DFT results

LaYAu3 in Cmcm was studied in DFT-r2SCAN, where its 5d-projected local density of states at the Fermi level per eV per lanthanum atom equals 1.25, its 4f-projected local density of states at the Fermi level per eV per lanthanum atom equals 0.15, its 4d-projected local density of states at the Fermi level per eV per yttrium atom equals 1.15 and its 5d-projected local density of states at the Fermi level per eV per gold atom equals 0.061.

PtAg2Zn6 in C2/c was studied in DFT-r2SCAN, where its 5d-projected local density of states at the Fermi level per eV per platinum atom equals 0.18, its 4d-projected local density of states at the Fermi level per eV per silver atom equals 0.032 and its 3d-projected local density of states at the Fermi level per eV per zinc atom equals 0.005.

Within DFT-r2SCAN, LaCo6Ge6 in P6/mmm is found to have a 5d-projected local density of states at the Fermi level per eV per lanthanum atom of 0.12, a 4f-projected local density of states at the Fermi level per eV per lanthanum atom of 0.020, a 3d-projected local density of states at the Fermi level per eV per cobalt atom of 0.35, a 4s-projected local density of states at the Fermi level per eV per germanium atom of 0.006 and a 4p-projected local density of states at the Fermi level per eV per germanium atom of 0.098.

Within DFT-r2SCAN, Ti2Pd9Au in P4/mmm is found to have a 3d-projected local density of states at the Fermi level per eV per titanium atom of 0.36, a 4d-projected local density of states at the Fermi level per eV per palladium atom of 0.42 and a 5d-projected local density of states at the Fermi level per eV per gold atom of 0.20.